First-principles data

ScMn2Al4 (I4/mmm) (on the lattice of ScMn2Ga4) was studied in r2SCAN+rVV10, where its total magnetic moment per atom equals 0.62 Bohr magnetons per atom.

Within r2SCAN, Cu3PS4 (P-43m) (remark: without LO-TO splitting) is found to have a highest Γ-point phonon frequency of 437 cm^-1. In experiments on Cu3PS4 (Pmn21), the highest zone-centre phonon is 539 cm⁻¹ (298 K, A' mode, IR and Raman).

GeTiSe₃ (No. 148) (external pressure of 3 GPa) was studied in HSE06+D3(BJ) (remark: doubtful: a missing or small moment may come from starting with too little spin, or none), where its theoretical band gap Eg equals 0.00 eV.

Within HSE06, CdZnHfSe4 (I-4) is found to have a theoretical density of 5.595 g cm⁻³, an average nearest-neighbor distance ⟨dNN⟩ of 2.510 Å, a cell parameter a of 5.914 Å, a cell length c of 11.41 Å and an average distance from the Hf site to its 4 nearest neighbors of 2.515 Å.

Pd4InSn2Sb (I4/mmm) was studied in PET-OMat-S (machine-learned potential), where its atomic volume equals 21.1 A^3/atom.

ZnRu₅Hf₄ (No. 123) was studied in MACE-MPA-0 (machine-learned potential), where its polycrystalline shear modulus in the Voigt-Reuss-Hill approximation equals 94.24 GPa, its aggregate Young's modulus Y (VRH) equals 243.8 GPa, its second-order elastic constant C11 equals 341.3 GPa, its second-order elastic constant C12 equals 130.8 GPa, its second-order elastic constant C13 equals 112.7 GPa and its second-order elastic constant C33 equals 379.0 GPa.

Within MACE-MPA-0 (machine-learned potential), Hf₃N₄ (No. 62) is found to have a polycrystalline shear modulus in the Voigt-Reuss-Hill approximation of 88.82 GPa, an aggregate Young's modulus Y (VRH) of 230.1 GPa, a Hill-averaged Poisson ratio of 0.295, a longitudinal sound velocity vl (polycrystalline) of 5.133 km/s, a polycrystalline transverse sound velocity of 2.766 km/s and a Debye temperature ΘD from the average sound velocity of 400.6 K.

PdGeS₃ (No. 12) was studied in MVS, where its median energy of optical transitions equals 4.892 eV.

Within HSE06, MoTi₃Se₆ (No. 148) (fixed Zr₃MoSe₆ cell) (remark: doubtful) is found to have a largest local spin magnetic moment μ_spin of 2.257 μ_B.

U3O8 (Cmmm) (+1.5% biaxial strain in the (010) plane) was studied in MS1, where its largest local spin magnetic moment μ_spin equals 0.929 μ_B, its ΔE vs. the undeformed cell equals 5.964 meV atom⁻¹ and its avg. in-plane stress (+ = tension) equals 4.808 GPa.

Within HSE06, CdHg4S2Se3 (Imm2) (remark: doubtful: the gap is so narrow that the bands may be inverted) is found to have an effective mass of electrons of 0.03 m₀.

Within HSEsol, FeSc₂SrO₆ (No. 148) is found to have a total magnetic moment per atom of 0.20 Bohr magnetons per atom.

Within MACE-MPA-0 (machine-learned potential), MgLaIrGe2 (C2) is found to have a polycrystalline shear modulus in the Voigt-Reuss-Hill approximation of 46.56 GPa, an aggregate Young's modulus Y (VRH) of 117.8 GPa, a maximum zone-centre phonon frequency ω_max of the modelled cell of 320.3 cm^-1, an energy relative to the I4̄m2 ordering of -7.752 meV atom⁻¹, a Hill-averaged Poisson ratio of 0.265 and a longitudinal sound velocity vl (polycrystalline) of 4.199 km/s.

C₁₆H₁₀ZnN₄O₂ (No. 2) (under uniaxial strain of +2.4% in the [100] direction, other dimensions fixed) was studied in HSE06+D3, where its average nearest-neighbor distance ⟨dNN⟩ equals 1.194 Å, its shortest H nearest-neighbour distance equals 1.082 Å and its first-shell H bond distance (max.) equals 1.086 Å.

AlCd₂AgSe₄ (No. 8) was studied in r2SCAN, where its atomic volume equals 26.8 A^3/atom.

Within PET-OMAD-S (machine-learned potential), monoclinic BiBaO₃ (No. 12) ([010], [100] shear strain component = +5.4%) is found to have a ΔE vs. the undeformed cell of 5.289 meV atom⁻¹ and a shear stress of 1.959 GPa.

Sn2Si2CGe3 (Cmm2) (+1.5% shear strain between [001] and [010]) was studied in r2SCAN, where its average nearest-neighbor distance ⟨dNN⟩ equals 2.233 Å, its shortest Sn nearest-neighbour distance equals 2.304 Å and its first-shell Sn bond distance (max.) equals 2.595 Å.

GdAgGe (P63/mmc) was studied in PBEsol, where its total magnetic moment per atom equals 2.35 Bohr magnetons per atom.

Within PET-MAD-S 1.6 (machine-learned potential), Ag3ClI2 (Imm2) is found to have a bulk modulus of 23 GPa.

Within r2SCAN, BiIn (No. 187) (+1% [0001] uniaxial strain) (remark: doubtful: the k-mesh, or the interpolation on it, may be too coarse) is found to have an electronic density of states near the Fermi level (within about 0.2 eV) of 0.511 states/eV per atom, a ΔE vs. the undeformed cell of 0.435 meV atom⁻¹ and a uniaxial stress (tension positive) of 0.583 GPa.

AlKSe₂ (No. 140) was studied in B3LYP, where its theoretical minimum direct band gap equals 4.419 eV and its median energy of optical transitions equals 7.447 eV.

Within SevenNet-l3i5 (machine-learned potential), PtCo2CuRuAl5 (Cm) (-1.5% uniaxial strain along [010]) is found to have an atomic volume of 14.1 A^3/atom.

Within PET-MAD-S 1.6 (machine-learned potential), Ti4Pt5Pd (P4/mmm) (remark: without LO-TO splitting) is found to have a highest Γ-point phonon frequency of 295 cm^-1.

ZnIr2Ge (Fm-3m) was studied in HSE06 (remark: doubtful: it includes the strain energy of another functional's geometry), where its formation enthalpy equals -0.34 eV per atom.